First-principles data

[DFT (PBE)] Zr3SeS5, nanosheet: ionization potential = 6.19 eV